one Rh atom replacing an Ti atom in the topmost plane of the C54-TiSi2(131) surface terminated by both Si and Ti, unit cell with a < b < c / r2SCAN+rVV10 on rescaled rev-vdW-DF2 geometries (remark: the same calculation in rev-vdW-DF2 missed its lab check on pure metals) / Rh-for-Ti substitution energy vs. solid rhodium and titanium: -0.90 eV / E_segr from a like site at 4.6 Å depth to this site (negative if exothermic): -1.31 eV
one Sb dopant at a first-layer Mo lattice site of the Mo(111) slab / r2SCAN+rVV10 on rescaled rev-vdW-DF2 geometries (remark: the same calculation in rev-vdW-DF2 missed its lab check on pure metals) / substitutional impurity formation energy (μ_Sb set by gaseous SbH3 minus 3/2 H2, μ_Mo by bulk solid Mo): -3.80 eV / E_segr from a like site at 5.2 Å depth to this site (negative if exothermic): -3.48 eV
Pt in place of one Ti atom 5.1 Å below the Si/Ti-terminated TiSi(210) surface, axes b < c < a / r2SCAN+rVV10 on rescaled rev-vdW-DF2 geometries (remark: the same calculation in rev-vdW-DF2 missed its lab check on pure metals) / Pt-for-Ti substitution energy vs. solid platinum and titanium: 1.87 eV
single S_Si defect in the first atomic layer of Co/Si-terminated CoSi2(110) / r2SCAN+rVV10 on rescaled rev-vdW-DF2 geometries (remark: the same calculation in rev-vdW-DF2 missed its lab check on pure metals) / substitution energy of S for Si (S referenced to gas-phase H2S minus H2, Si to solid Si): -0.60 eV / E_segr from a like site at 3.8 Å depth to this site (negative if exothermic): -1.52 eV
Zr in place of one N atom 4.3 Å below the TiN(100) surface, Zr relaxes off the site / BEEF-vdW on rescaled rev-vdW-DF2 geometries (remark: the same calculation in rev-vdW-DF2 missed its lab check on pure metals) / defect formation energy of substitutional Zr at N site, referenced to elemental solid Zr and gaseous NH3 minus 3/2 H2: 10.63 eV
single H dopant replacing a host atom 3.7 Å under the Rh(100) surface, H sitting off-center within the vacancy, E_f of the vacancy included / r2SCAN+rVV10 on rescaled rev-vdW-DF2 geometries (remark: the same calculation in rev-vdW-DF2 missed its lab check on pure metals) / substitution energy of H for Rh, H from gaseous ½ H2, Rh returned to solid Rh: 1.83 eV
H in place of one Si atom 3.3 Å below the Ni/Si-terminated NiSi(010) surface, axes b < a < c, H sits at the side of the vacancy, whose formation is included / r2SCAN+rVV10 on rescaled rev-vdW-DF2 geometries (remark: the same calculation in rev-vdW-DF2 missed its lab check on pure metals) / substitution energy of H for Si, H from gaseous ½ H2, Si returned to solid Si: 1.59 eV / E_segr from a like site at 5.0 Å depth to this site (negative if exothermic): 0.08 eV
H_Pt in PtSi(011) (Si-terminated, site depth 1.0 Å), b < a < c convention, H at the vacancy's side, vacancy formation taken into account / r2SCAN+rVV10 on rescaled rev-vdW-DF2 geometries (remark: the same calculation in rev-vdW-DF2 missed its lab check on pure metals; metastable, as the impurity lies lower away from the site) / substitution energy of H for Pt, H from gaseous ½ H2, Pt returned to solid Pt: 1.92 eV / E_segr from a like site at 4.0 Å depth to this site (negative if exothermic): -0.45 eV
single Sc_Ru defect on a site 2.3 Å under the stepped (10-15) surface of Ru / BEEF-vdW on rescaled rev-vdW-DF2 geometries (remark: the same calculation in rev-vdW-DF2 missed its lab check on pure metals) / Sc-for-Ru substitution energy vs. solid scandium and ruthenium: -0.82 eV / E_segr from a like site at 3.9 Å depth to this site (negative if exothermic): -0.22 eV
I in place of one Si atom 2.3 Å below the Mo/Si-terminated tetragonal MoSi2(110) surface / rev-vdW-DF2 (remark: this method missed its lab check on pure metals) / substitutional formation energy E_f (μ_I from gaseous HI minus 1/2 H2, μ_Si from bulk solid Si): 3.85 eV / E_segr from a like site at 4.5 Å depth to this site (negative if exothermic): -0.41 eV
Ge_Si in ScSi(010) (Sc-terminated, site depth 2.1 Å), lattice constants c < a < b / RPBE on rescaled rev-vdW-DF2 geometries (remark: the same calculation in rev-vdW-DF2 missed its lab check on pure metals; run without spin, though it may be magnetic) / Ge-for-Si substitution energy vs. solid germanium and silicon: 0.08 eV
Mg on Mo's site in amorphous MoN, mean over sites / RPBE on r2SCAN geometries (remark: not checked against measurements; a learned potential made the glass) / substitutional formation energy referenced to bulk Mg and bulk Mo: -0.10 eV